DFT results

Task: estimate the rev-vdW-DF2 result for the band of the Si-O stretch of OH bonded to Si (mixed with the bend of OH bonded to Si; motion of the slab's own bonds; 5 modes per cell) at the reacting site before the step O-H* + HfCp(NMe2)3 → O-Hf(NMe2)3* + CpH on α-cristobalite SiO₂(101) slab bearing 4.9 single silanols (≡Si-OH) per square nanometer of surface (supercell cross-section 1.6 nm²).
Answer: mean bond distance of the stretching bonds 1.644 Å

Task: estimate the rev-vdW-DF2 result for the band of the symmetric W-F stretch of F bonded to Ru and W (one mode per cell) at the reacting site after the step WF5* → WF4* + F* (earlier: WF6 dissociates at its bond to F) on clean (0001) surface of ruthenium (supercell cross-section 1.0 nm²) (remark: the product may have lower forms).
Answer: mean bond distance of the stretching bonds 1.947 Å

Task: estimate the PBEsol result for the band of the Si-N stretch of NH2 bonded to Hf and Si (mixed with the motion of the slab's own bonds; symmetric Si-N stretch of N bonded to Hf and two Si; 5 modes per cell) at the reacting site after the step N-HfCl2(NH2)* + NH3 → N-HfCl(NH2)2* + HCl (earlier: HfCl4 binds at N-H and loses Cl as HCl, then NH3 replaces the grafted group's Cl with NH2, releasing HCl) on (0001)-oriented β-Si₃N₄ with 6.0 NH₂ and 6.0 NH surface species per nm² (supercell cross-section 1.5 nm²) (remark: the product may have lower forms).
Answer: mean bond distance of the stretching bonds 1.759 Å

Q: What does rev-vdW-DF2 give for the band of the antisymmetric C-H stretch of CH3 bonded to Si (5 modes per cell) at the reacting site after the step SiMe3Cl → SiMe3* + Cl* on pristine m-HfO₂(1̄11) surface (supercell cross-section 1.3 nm²) (remark: the product may have lower forms)?
A: The mean bond distance of the stretching bonds is 1.103 Å.

Q: What does PBEsol give for the band of the C-C stretch of CH bonded to two C and Pt (the 2nd highest in wavenumber of 3 such; one mode per cell) at the reacting site after the step Pt(MeCp)Me3 → C9H15Pt* + H* (Pt(MeCp)Me3 dissociates at a C-H bond of the ring's methyl) on clean (111) surface of iridium (supercell cross-section 1.0 nm²) (remark: the product may have lower forms)?
A: The mean bond distance of the stretching bonds is 1.432 Å.

Task: estimate the PBEsol result for the band of the Al-O stretch of OH bonded to two Al (mixed with the bend of OH bonded to two Al; 3 modes per cell) at the reacting site after the step O-H* + O-MoF5* → (O)2MoF4* + HF (earlier: MoF6 binds at O-H and loses F as HF) on hydroxylated α-Al₂O₃(0001) surface with 15.3 bridging OH groups per nm² (supercell cross-section 1.4 nm²) (remark: the product may have lower forms).
Answer: mean bond distance of the stretching bonds 1.806 Å

Q: What does rev-vdW-DF2 give for the band of the Mo-O stretch of O bonded to Mo (the higher in wavenumber of 2 such; one mode per cell) at the reacting site after the step S-H* + MoO2Cl2 → S-MoO2Cl* + HCl on dimerized Ge(100)-(2×1) slab with one Ge–SH and one Ge–H bond per dimer (all Ge–SH on the same side of the row) (supercell cross-section 1.3 nm²) (remark: the product may have lower forms)?
A: The mean bond distance of the stretching bonds is 1.696 Å.

Task: estimate the rev-vdW-DF2 result for the band of the O-H stretch of hydrogen-bonded OH bonded to Ga and In (one mode per cell) at the reacting site before the step O-H* + O-AlCl2* → (O)2AlCl* + HCl (earlier: AlCl3 monomer binds at O-H and loses Cl as HCl) on amorphous InGaZnO₄ surface carrying 6.9 × 10¹⁴ OH/cm² (supercell cross-section 1.2 nm²) (remark: one small patch, and a learned potential made the glass; other bonds also changed, which the equation doesn't show).
Answer: mean bond distance of the stretching bonds 0.997 Å

Task: estimate the r2SCAN+rVV10 result for the band of the symmetric Mo-F stretch of F bonded to three Mo (one mode per cell) at the reacting site before the step F* + SiF3* → SiF4 (earlier: SiF4 dissociates at its bond to F) on clean (110) surface of molybdenum (supercell cross-section 1.1 nm²).
Answer: mean bond distance of the stretching bonds 2.188 Å and longitudinal interatomic force constant (Cartesian IFC) of the bond 5.5 eV/Å²

Task: estimate the rev-vdW-DF2 result for the band of the symmetric Si-C stretch of CH3 bonded to Si (one mode per cell) at the reacting site after the step O-H* + SiMe3(NMe2) → O-SiMe3* + HNMe2 on TiN(111) with one monolayer of O continuing the lattice at the next N sites, every third O carrying H (supercell cross-section 0.9 nm²) (remark: an idealized termination; the product may have lower forms).
Answer: mean bond distance of the stretching bonds 1.873 Å

Task: estimate the rev-vdW-DF2 result for the band of the Hf-Cl stretch of Cl bonded to Hf (mixed with the antisymmetric Zr-O stretch of O bonded to Hf and two Zr; one mode per cell) at the reacting site after the step O-H* + HfCl4 → O-HfCl3* + HCl on hydroxylated m-ZrO₂(1̄11) (4.5 μ-OH per nm²) (supercell cross-section 1.3 nm²) (remark: the product may have lower forms).
Answer: mean bond distance of the stretching bonds 2.384 Å

Q: What does PBEsol give for the band of the Hf-Cl stretch of Cl bonded to Hf (one mode per cell) at the reacting site after the step O-H* + O-HfCl3* → (O)2HfCl2* + HCl (earlier: HfCl4 binds at O-H and loses Cl as HCl) on (0001)-oriented hexagonal La₂O₃ with a hydroxylated surface (OH coverage: 10.0 nm⁻²) (supercell cross-section 1.2 nm²) (remark: one of several forms of this termination; the product may have lower forms)?
A: The mean bond distance of the stretching bonds is 2.418 Å.

Q: What does rev-vdW-DF2 give for the band of the C-C stretch of CH bonded to two C (mixed with the bend of CH bonded to two C; 2 modes per cell) at the reacting site after the step Si-H* + Ir(acac)3 → Si-Ir(acac)2* + Hacac on Si(100)-(2×1), with one H on each dimer atom (1.2 nm² cell) (remark: the product may have lower forms)?
A: The mean bond distance of the stretching bonds is 1.407 Å.

Task: estimate the PBEsol result for the band of the Mo-O stretch of O bonded to Mo and W (mixed with the W-O stretch of O bonded to Mo and W; one mode per cell) at the reacting site after the step MoO2Cl2 → MoO2Cl* + Cl* on clean (110) surface of tungsten (supercell cross-section 1.1 nm²) (remark: the product may have lower forms).
Answer: mean bond distance of the stretching bonds 1.866 Å